Simulation summary

According to r2SCAN+rVV10, antipolar orthorhombic (Pbca) ZrO2 with Al on 12.5% of the cation sites and compensating vacancies on 3.12% of the O sites, with the dopants filling adjacent cation planes in turn, normal to the polar phase's a axis (stress-free, Zr28Al4O62 cell) has a volume per cation site of 32.94 Å³.
At the one-shot HSE06 on r2SCAN+rVV10 orbitals and geometries level, an unsupported 6-cation-layer ZrO2 (101) slab cleaved from the tetragonal P42/nmc phase (indexed on a 3.6 × 3.6 × 5.2 Å cell, with 2 H2O taken up on each face, doped with 1 Ti for Zr per 45 Å² cell, dopants in the second cation layer) (remark: not checked against measurements) shows a solution energy (taking up rutile TiO2 and giving off monoclinic ZrO2) of 0.178 eV per Ti.
According to transition-state theory with Eckart tunneling on ωB97M-V//ωB97X-D3(BJ), the gas-phase oxidative addition Mo(C6H6)(CO)2 + HCl → MoH(C6H6)Cl(CO)2 (remark: this method missed its lab check on rates; in ωB97M-V at 300 °C it's limited by collisions, so only an upper bound; part of the path wasn't followed, so the barrier may be higher; overstated, as the saddle lies below the reactants; may be far slower at low pressure) has a log10 of the rate constant in cm³ molecule⁻¹ s⁻¹ (100 °C, high-pressure limit) of -9.4, a log10 of the rate constant in cm³ molecule⁻¹ s⁻¹ (200 °C, high-pressure limit) of -9.4, a log10 of the rate constant in cm³ molecule⁻¹ s⁻¹ (300 °C, high-pressure limit) of -9.3 and a log10 of the rate constant in cm³ molecule⁻¹ s⁻¹ (400 °C, high-pressure limit) of -9.4.
According to TASK, regular As-As bond + 2 F, near the Al2O3/In0.5Ga0.5As(001) interface, As-terminated (1.2 Å inside the In0.5Ga0.5As from interface 1, where its top As-terminated (001) surface meets Al2O3) (remark: one site in one model; shallow levels aren't counted; the passivant doesn't stay bonded at the defect; the defect moves or rebonds away from this site; includes a wider rearrangement of the stack) has a stable charge with the Fermi level at the VBM of In0.5Ga0.5As of 0.00 e and a stable charge with the Fermi level at the CBM of In0.5Ga0.5As of -2 e.
At the HISS level, a dangling bond on an As atom bonded to two Ga and one Al, close to the interface of As-terminated GaAs(001) with Al2O3 (1.0 Å into the GaAs from interface 2, the lower As-terminated (001) face of GaAs against Al2O3, total charge 0, reaction: As-H + H′2 → As-H′ + HH′) (remark: one path at one site in one model; more than one step, with one saddle converged; not checked against measurements) shows a forward barrier of 1.59 eV and a reverse barrier of 1.78 eV.
According to DD-r2SCAN, Fe at an interstitial site in baddeleyite-type HfO2 (total spin moment of 2 μB in the 0 charge state and 1 μB in the -1 charge state) (remark: a lower electronic state was found; such values missed their lab check) has a vertical photoionization energy (electron release from charge -1) of 1.66 eV.
According to hybrid DFT (HSE06), Ge incorporated on the Y sublattice next to H at an interstitial site in cubic Y2O3 (#206) (most stable configuration of each charge state) (remark: not checked against measurements) has a relaxation volume (charge +2, Fermi level at the valence band top) of -6.4 Å³, a relaxation volume (charge +2, Fermi level at the conduction band bottom) of 2.9 Å³, a slope of the formation energy with tensile biaxial strain in the (001) plane (charge +2, Fermi level at the valence band top, minimum over orientations) of 22 meV/%, a slope of the formation energy with tensile biaxial strain in the (001) plane (charge +2, Fermi level at the valence band top, maximum over orientations) of 93 meV/%, a slope of the formation energy with tensile strain under uniaxial stress along [110] (charge +2, Fermi level at the valence band top, minimum over orientations) of -12 meV/% and a slope of the formation energy with tensile strain under uniaxial stress along [110] (charge +2, Fermi level at the valence band top, maximum over orientations) of 47 meV/%.
According to PBEsol at r2SCAN's lattice, H at an interstitial site next to H at an interstitial site in AlAs (charge 0, nearly D2d symmetry, local vibrational mode: the 3rd highest of 3, mainly a rattling of the whole H2 molecule) has a harmonic wavenumber (64-site cell, one k-point) of 521 cm-1.
At the TASK on r2SCAN+rVV10 geometries level, 2H-MoTe2 (P63/mmc) with Tc on 4.17% of the Mo sites (5.4×10²⁰ cm⁻³) (bulk layered crystal, periodic array of neutral dopants, at the undoped r2SCAN+rVV10 lattice, site symmetry mm2, no spin-orbit coupling) (remark: not checked against measurements; another form is close in energy, and other methods may prefer it) shows a magnetic moment per dopant of 1 μB, a magnetic moment on Tc of 0.63 μB and a magnetic moment on Tc's neighbors of -0.06 μB.
At the r2SCAN+rVV10 level, the reaction Ti-O + HCl → Ti-Cl + H-O of one molecule with one Ti-O bond in glassy SrTiO3 (at one 1.79 Å bond picked for a low transition state, with the attacked Ti bonded to 5 O, and the leaving O to 2 Ti and 1 Sr at angles of 106° and 157° to the bond, before the molecule comes) (remark: a learned potential made the glass) shows a Bader charge of the attacked Ti of 2.21 e and a Bader charge of the leaving O of -1.16 e.
At the r2SCAN+rVV10 level, the band of the umbrella of CH3 bonded to N (2 modes per cell) at the reacting site after the step SiMe3(NMe2) → SiMe3* + NMe2* on clean Ge(100)-p(2×2) with buckled dimers (1.3 nm² per periodic cell) (remark: the product may have lower forms) shows a harmonic wavenumber (intensity-weighted mean) of 1437 cm-1 and a harmonic wavenumber with D in place of H of 1042 cm-1.
At the r2SCAN+rVV10 level, an O atom (in C4H10O2Sb; bonded to C and Sb; one of 2 alike) of the adsorbed product of the step Si-H* + Sb(OEt)3 → Si-Sb(OEt)2* + EtOH on 2×1-reconstructed Si(100) slab with both atoms of every dimer singly H-terminated (adsorbed at an areal density of 0.85/nm²) (remark: the product may have lower forms) shows a bond length O-C of 1.43 Å, a bond length O-Sb of 1.98 Å and a height above the adsorbate-free surface's top heavy atom of 2.8 Å.
At the PBEsol on r2SCAN geometries level, Sn diffusion by exchange with a vacancy in Ni2Si (#62) (Ni-site species + V_Ni pair, cell setting with b < a < c) (remark: the same calculation in r2SCAN missed its lab check; an upper bound) shows an activation energy of diffusion at a fixed vacancy concentration of 1.00 eV.
According to HSE06 on r2SCAN geometries, an O atom (bonded to 3 Ga; 3.10 Å from the defect) (the lower in coupling of 2 such) at interstitial H (charge -1; as H on metal; nearest metals Ga at 1.7 Å, Ga at 1.8 Å, Ga at 2.6 Å, Zn at 2.7 Å and In at 3.1 Å) in a-InGaZnO (In:Ga:Zn = 1:4:1) (remark: such values missed their lab check; a learned potential made the glass; usually not the lowest form at this charge) has a quadrupole coupling C_Q of ¹⁷O of 5.86 MHz.
According to rev-vdW-DF2, the elementary step Ta(CH3O)5(NH3)* → Ta(CH3O)5(NH2)* + H* on the N-terminated (10-11) surface of ε-phase TaN (remark: this method puts whole depositions too far uphill) has a reaction energy (each species adsorbed separately) of -0.47 eV.
According to HSE06 on r2SCAN geometries, an O atom (bonded to 4 In; 3.42 Å from the defect) at interstitial H (charge -1; as a hydroxyl; nearest metals In at 2.6 Å, In at 2.6 Å, In at 2.7 Å, In at 2.8 Å and In at 3.1 Å) in a-InGaZnO (In:Ga:Zn = 10:1:1) (remark: such values missed their lab check; a learned potential made the glass; it may ionize in a larger cell; metals trap two of the electrons, and in HSE06 such forms are almost never as stable as charge +1) has a quadrupole coupling C_Q of ¹⁷O of -2.22 MHz.
At the hybrid DFT (HSE06) level, Mg at an interstitial site in Ge4Se3S (#2) (atomically ordered alloy) (remark: the guest may have taken a host atom's site) shows a distance from the Mg atom to its nearest neighbour, S (charge 0) of 2.38 Å.
At the PBEsol on HSE06 geometries level, substitutional Na in cubic diamond (C) (charge 0, spin 3/2, about Td symmetry, nucleus: C with 4 C at 1.52 to 1.55 Å, 2.28 Å from the atom with the most spin, mean of 12 alike) shows an isotropic ¹³C hyperfine coupling a of 11.3 MHz, an axial ¹³C hyperfine coupling b (A∥ = a + 2b) of 1.57 MHz and a net spin on the atom (in its Voronoi cell) of 0.037 electrons.
According to r2SCAN with semicore states, an O atom (bonded to 1 In and 2 Ga at 1.84 to 2.15 Å) in amorphous In-Ga-Zn oxide (In:Ga:Zn = 2:3:1) (defect-free, quenched sample 5) (remark: such values missed their lab check; a learned potential made the glass) has a quadrupole coupling C_Q of ¹⁷O of 4.91 MHz.
According to rev-vdW-DF2, Hf(N(CH3)2)4(NH3)* → Hf(N(CH3)2)4* + NH3* over Hf/N-terminated HfN(100) (remark: this method missed its lab check) has an activation barrier from the adsorbed reactant of 0.40 eV.
At the PBEsol + non-self-consistent spin-orbit coupling on rescaled r2SCAN geometries level, a free-standing 0.43 nm diameter [111] nanowire of TaC (Fm-3m) (10 atoms per repeat, as Ta5C5, 300 K, current along the wire) (remark: not checked against measurements; partly reconstructed from the ideal cut; very sensitive to the Fermi level; run without spin, though it may be magnetic) shows a ballistic conductance of 1.09 G₀, a ballistic conductance per cross-sectional area of 0.591 ×10¹⁵ S/m², a ratio to the bulk's ballistic conductance per area of 0.517 and a ratio to the bulk's conductivity (at the same constant relaxation time) of 0.340.
According to r2SCAN with half a core hole, an O atom (neighbours In at 2.17 Å (which has 6 O), In at 2.19 Å (5 O), In at 2.25 Å (5 O), In at 2.41 Å (6 O); 1.79 Å from the defect) at an O vacancy (charge +2; the missing O was bonded to 4 In; nearest metals In at 2.1 Å, In at 2.2 Å, In at 2.3 Å, In at 2.3 Å and In at 3.4 Å) in amorphous In-Zn-O with In:Zn = 5:1 (broadened by 1 eV, energy scale aligned to the experimental peak of ZnO) (remark: not checked against measurements; a learned potential made the glass; includes a lasting rearrangement of the glass) has a peak cross-section of the O K-edge absorption (1st of 3 peaks) of 1.38 Mb, a peak cross-section of the O K-edge absorption (2nd of 3 peaks) of 0.88 Mb and a peak cross-section of the O K-edge absorption (3rd of 3 peaks) of 0.37 Mb.
At the PBEsol ΔSCF on HSE06 geometries level, an O atom (bonded to 3 Zr at 2.01 to 2.17 Å; 2.4 Å from the defect's centre; 1.5 Å into the amorphous ZrO2 from the interface) at an O vacancy (charge -1; spin moment 1 μB; 0.1 Å into the amorphous Al2O3 from the interface) in a stack of amorphous ZrO2 on amorphous Al2O3 (remark: atoms' shifts narrowly missed their lab check; one small model of the interface) shows an initial-state part of the O 1s shift (relative to the mean line inside the amorphous ZrO2 without the defect) of -0.43 eV and a final-state (screening) part of the O 1s shift (relative to the mean line inside the amorphous ZrO2 without the defect) of -0.05 eV.
At the rev-vdW-DF2 level, the band of the C-H stretch of CH3 bonded to Al and Ru (the higher in wavenumber of 2 such; one mode per cell) at the reacting site after the step AlMe3 → AlMe2* + Me* on Ru(0001), with a quarter layer of O in hcp hollows (2×2) (1.0 nm² per periodic cell) (remark: not checked against measurements; the product may have lower forms) shows an infrared intensity (per cell, field normal to the surface) of 2.3 km/mol.
At the r2SCAN+rVV10 level, a polar o-phase (Pca21) ZrO2 (101) film with 8 layers of metal ions and vacuum on both sides (polar along c, peroxide formed by adding 1 O to each face of the 37 Å² cell) (remark: not checked against measurements; it may have no barrier to the lower form; only metastable) shows a mean cation Bader charge in cation layer 1 (counted from the polarization's positive face) of 2.60 e, a mean cation Bader charge in cation layer 2 (counted from the polarization's positive face) of 2.67 e, a mean cation Bader charge in cation layer 3 (counted from the polarization's positive face) of 2.68 e, a mean cation Bader charge in cation layer 4 (counted from the polarization's positive face) of 2.68 e, a mean cation Bader charge in cation layer 5 (counted from the polarization's positive face) of 2.68 e and a mean cation Bader charge in cation layer 6 (counted from the polarization's positive face) of 2.69 e.
According to r2SCAN with semicore states, an O atom (bonded to 3 Ga at 1.83 to 1.91 Å) (the 2nd highest in coupling of 5 such) in non-crystalline Ga2O3 (defect-free, melt-quenched sample 5) (remark: such values missed their lab check; a learned potential made the glass) has a quadrupole coupling C_Q of ¹⁷O of 6.22 MHz.
According to ωB97M-V/SMD//B3LYP-D4, the aqueous oxidation of the Si-Si bond of SiF3-SiH3 (a cluster model of silicon) by ClO⁻ (3 further explicit waters, etchant at 1 mol/L, multistep oxidation) (remark: this method missed its lab check; no saddle was found, so a constrained structure stands in for it) has an electronic energy of the first transition state relative to the separated reactants (Si-O forms and H transfer) of -30.1 kJ/mol.
At the PBEsol on r2SCAN geometries level, an extra In atom in amorphous La2O3 (Fermi level at mid-gap) (remark: not checked against measurements; a learned potential made the glass; this method may prefer other sites) shows a most stable charge state of 1 e.
According to hybrid DFT (HSE06), an N vacancy with added 2 H near the interface of pseudomorphic Al0.25Ga0.75N on GaN(0001) (depth 1.6 Å in the GaN, Ga-polar (0001) face against Al0.25Ga0.75N, interface 1) (remark: one site in one model; the passivant doesn't stay bonded at the defect; its depth differs with its charge) has a net spin moment (charge state +3) of 0.00 μB.
At the DFT (r2SCAN) level, a Ga atom (bonded to 4 O; 2.90 Å from the defect) at an O vacancy holding one H (charge +1; as H on metal; the missing O was bonded to 1 In and 2 Ga; nearest metals Ga at 1.9 Å, In at 2.2 Å, Ga at 2.3 Å, Ga at 3.1 Å and Ga at 3.7 Å) in amorphous In-Ga oxide (In:Ga = 1:2) (remark: such values missed their lab check; a learned potential made the glass) shows a quadrupole coupling C_Q of ⁷¹Ga of -6.7 MHz and a field-gradient asymmetry η of 0.88.
At the HSE06 on r2SCAN geometries level, a Zn atom (bonded to 5 O; to 4 O without the defect; 2.54 Å from the defect) at interstitial H (charge -1; as a hydroxyl; nearest metals Zn at 2.2 Å, In at 2.5 Å, Zn at 2.5 Å, Zn at 2.6 Å and Zn at 2.7 Å) in amorphous In-Zn-O with In:Zn = 1:2 (remark: such values missed their lab check; a learned potential made the glass; it may ionize in a larger cell; metals trap two of the electrons, and in HSE06 such forms are almost never as stable as charge +1; includes a lasting rearrangement of the glass) shows a quadrupole coupling C_Q of ⁶⁷Zn of -12.6 MHz.
According to r2SCAN-D4/SMD//B3LYP-D4, the wet-etch reaction in which aqueous OH⁻ breaks the Si-Si bond of silicon modeled as a Si(SiH3)F2-SiH3 cluster (extra explicit waters: 6, etchant: 1 M, mechanism: associative) (remark: this method missed its lab check) has a Gibbs energy of the reactant complex relative to the separated reactants (25 °C) of 23.5 kJ/mol, a Gibbs energy of the first intermediate relative to the separated reactants (adduct, 25 °C) of -49.1 kJ/mol, a Gibbs energy of the second intermediate relative to the separated reactants (with the bond broken and a new group on the center, 25 °C) of -13.5 kJ/mol, a Gibbs energy of the third transition state relative to the separated reactants (2 H transfers, 25 °C) of -20.4 kJ/mol and a Gibbs energy of the product complex relative to the separated reactants (25 °C) of -157.1 kJ/mol.